HSE gives C on O's site next to Y on Hf's site in HfZrO4 (space group Pc) (an ordered alloy, in its lowest form at each charge) (remark: a charge isn't stable at this strain; not checked against measurements) a formation energy at +2% (001) biaxial strain relative to the unstrained crystal, charge state -1, Fermi level at the valence band maximum of -139 meV. r2SCAN+rVV10 gives the band of the O-H stretch of hydrogen-bonded OH bonded to Si (the 3rd highest in wavenumber of 3 such; one mode per cell) at the reacting site after the step O-H* + SiMe3(NC4H8) → O-SiMe2(NC4H8)* + CH4 on amorphous SiO2 surface model (OH coverage = 4.1 nm⁻²) (cell covering 1.5 square nanometres) (remark: not checked against measurements; one small patch, and a learned potential made the glass; the product may have lower forms) an infrared band strength per cell for out-of-plane polarisation of 220 km/mol. HSE06 ΔSCF predicts that an N atom (bonded to 3 Si at 1.75 to 1.90 Å; 3.2 Å from the defect's centre; 3.1 Å into the amorphous Si3N4 from the interface) at an O vacancy (charge 0; 0.3 Å into the amorphous Si3N4 from the interface) in a stack of SiO2-covered Si3N4 (remark: atoms' shifts narrowly missed their lab check; one small model of the interface) has a N 1s core-level shift (CLS) referenced to the same atom in the defect-free cell of -0.01 eV. r²SCAN predicts that an isolated La atom dissolved in bond-switching-generated amorphous SiO2 of standard density (q = +1, cell-to-cell mean) (remark: the glass is a bond-switching model) has a Bader atomic charge of La at the TS of the hop of 1.96 e, a saddle-point net spin moment for migration of 0.0 μB, a dNN(La) at the migration transition state of 1.98 angstrom and a transition-state strain energy of the glass matrix for migration of 9.75 eV. HSE06 ΔSCF on r2SCAN+rVV10 geometries predicts that a Si atom (in Cl2HSi; bonded to H and 2 Cl, and to O of the surface) of reacted SiHCl3 (split into Cl2HSi (on O) and Cl (on Al)) on Al2O3 (amorphous, 7.2 surface F per nm²) (surface coverage 0.90 nm⁻²) (remark: not checked against measurements; one small patch, and a learned potential made the glass; the surface is metastable, as it has a lower form; other products may be lower) has a Si 2p3/2 binding energy shift vs. gaseous SiHCl3 (reference Si bonded to H and 3 Cl) of -0.44 eV. collision-limit rate theory on PBE0-D3(BJ)//ωB97X-D3(BJ) predicts that the gas-phase ligand exchange Mo((CH3)3CN)2Cl2 + BH3 → MoH((CH3)3CN)2Cl + BH2Cl (remark: not checked against measurements; no saddle was found, and the real rate may be far lower; the pair may be trapped as a complex) has an upper-bound log₁₀[k∞(100 °C)/(cm³ molec⁻¹ s⁻¹)] of -11.8, an upper-bound log₁₀[k∞(200 °C)/(cm³ molec⁻¹ s⁻¹)] of -11.0, an upper-bound log₁₀[k∞(300 °C)/(cm³ molec⁻¹ s⁻¹)] of -10.4 and an upper-bound log₁₀[k∞(400 °C)/(cm³ molec⁻¹ s⁻¹)] of -10.1. BEEF-vdW + harmonic transition-state theory on rescaled rev-vdW-DF2 geometries and vibrations predicts that outward diffusion of F at the Sc-terminated ScSi(010) surface (axes c < a < b, 1.7 F atoms/nm², from its most stable site up to 2.15 Å deep to that on the surface) (remark: not checked against measurements; run without spin, though it may be magnetic; metastable, as a structure with a displaced host atom lies lower; a lower minimum on the inner side makes the barrier from there higher; the saddle leads to a state with a displaced host atom) has a lg(k/s⁻¹) at 200 °C of 11.2, a lg(k/s⁻¹) at 300 °C of 11.5 and a lg(k/s⁻¹) at 400 °C of 11.7. PBEsol on r2SCAN+rVV10 geometries predicts that the Mo/o-Hf0.5Zr0.5O2/Mo stack in short circuit ((001)-oriented Pca2_1 film, (110)-oriented metal) (film 8 cation planes thick, ordered alloying, bcc Mo at the film's in-plane lattice constant, sharp monodomain, cubic fluorite reference for P, Al monolayer substituting the top electrode's film-side first plane, polarization pointing from the top interface toward the bottom) (remark: the same calculation in HSE06 missed its lab check; an electrode reconstructed) has a Schottky barrier for electrons ΦBn (P away from the contact) of 1.03 eV, a Schottky barrier for electrons ΦBn (P toward the contact) of 1.24 eV, a hole barrier height for polarization directed away from the interface of 3.00 eV and a φBp at the interface where P points from the film into the electrode of 2.80 eV.